First-principles data

Task: estimate the rev-vdW-DF2 result for ZrRhPdAu in Pmmm.
Answer: formation enthalpy -0.75 eV per atom